* lonsdaleite (C), initially hexagonal diamond: GFN1-xTB (tight binding) E − E(diamond structure) 26.24 meV atom⁻¹